Computed values

[MACE-MPA-0+D3(BJ) (machine-learned potential)] Lu2InSbO6 (R3, rhombohedral): Debye temperature from elastic wave velocities = 289.9 K
[DFT (PBEsol)] intermetallic PtNi3Al4 (Cmmm, orthorhombic): Debye temperature from elastic wave velocities = 425.5 K
[rigid-ion Morse (force field)] magnesium metasilicate (C2/m, monoclinic): Debye temperature from elastic wave velocities = 760.3 K [measured: MgSiO3 (enstatite, Pbca): Debye temperature = 731 K (from elastic constants, from room-temperature mean sound velocity)]
[MACE-MPA-0 (machine-learned potential)] NaLiTaNbO6 (R3, rhombohedral): Debye temperature from elastic wave velocities = 460.8 K
[DFT (PBE)] GaAlPSb (R3m): Debye temperature from elastic wave velocities = 337.9 K
[MACE-MPA-0 (machine-learned potential)] ScInSiGeO7 (P1, triclinic): Debye temperature from elastic wave velocities = 501.8 K
[DFT (PBEsol)] scandium indium aluminum nitride Sc2InAlN4 (R-3m, rhombohedral): Debye temperature from elastic wave velocities = 708.8 K
[PET-MAD-S 1.6 (machine-learned potential)] niobium molybdenum sulfide NbMoS4 (Pmn2_1, orthorhombic): Debye temperature from elastic wave velocities = 469.9 K